DFT results

* Sb2SeTe2, neutral Te antisite on the Sb site (next to 2 Se and 4 Te) in a sheet, 20 atoms/cell: DFT (r2SCAN) work function 4.6 eV